Computed values

* Pb8Sn2S8TeSe in Amm2: revTPSS (remark: doubtful: it includes the strain energy of another functional's geometry) excess enthalpy over a mechanical mixture of I4mm Pb4SnS4Se and I4mm Pb4SnS4Te 8.203 meV/atom